{"compound": "Ba3SrCa2S6", "space_group": "C2/m", "method": "r²SCAN+rVV10", "quadrupole coupling size (Ca) [MHz]": 0.527, "highest NQR line (Ca) [MHz]": 0.113}
{"compound": "RaWO4", "space_group": "I4_1/a", "method": "r2SCAN", "quadrupole coupling size (O) [MHz]": 1.01, "highest NQR line (O) [MHz]": 0.295}
{"compound": "Li2Sr4Al2Ta2ON8", "space_group": "P2_1/c", "method": "r2SCAN", "quadrupole coupling size (Al) [MHz]": 3.12, "highest NQR line (Al) [MHz]": 0.892, "field gradient Vzz (Ta) [×10²¹ V/m²]": 13.4, "field gradient's asymmetry (Ta)": 0.68, "quadrupole coupling size (Ta) [MHz]": 1024, "highest NQR line (Ta) [MHz]": 209}
{"compound": "MgCr2V2S8", "space_group": "Imm2", "method": "r2SCAN", "quadrupole coupling size (Cr) [MHz]": 3.63, "highest NQR line (Cr) [MHz]": 1.84, "field gradient Vzz (V) [×10²¹ V/m²]": -4.04, "field gradient's asymmetry (V)": 0.68, "quadrupole coupling size (V) [MHz]": 5.08, "highest NQR line (V) [MHz]": 1.04}
{"compound": "HgBiSb", "space_group": "C2/m", "method": "r²SCAN+rVV10", "quadrupole coupling size (Sb) [MHz]": 47.2, "highest NQR line (Sb) [MHz]": 14.1}
{"compound": "ZrNbSi", "space_group": "P4/nmm", "method": "r2SCAN", "quadrupole coupling size (Nb) [MHz]": 16.0, "highest NQR line (Nb) [MHz]": 2.67, "field gradient Vzz (Si) [×10²¹ V/m²]": -1.20, "field gradient's asymmetry (Si)": 0.00}
{"compound": "SrNiIrB2", "space_group": "I-4m2", "method": "r2SCAN", "quadrupole coupling size (Ni) [MHz]": 4.94, "highest NQR line (Ni) [MHz]": 2.47, "field gradient Vzz (B) [×10²¹ V/m²]": -0.82, "field gradient's asymmetry (B)": 0.90, "quadrupole coupling size (B) [MHz]": 0.803, "highest NQR line (B) [MHz]": 0.452}
{"compound": "Zr3Ru3Ge2B", "space_group": "P-62m", "method": "r2SCAN", "quadrupole coupling size (Ru) [MHz]": 58.3, "highest NQR line (Ru) [MHz]": 16.3, "field gradient Vzz (Ge) [×10²¹ V/m²]": -0.30, "field gradient's asymmetry (Ge)": 0.00, "quadrupole coupling size (Ge) [MHz]": 1.40, "highest NQR line (Ge) [MHz]": 0.233}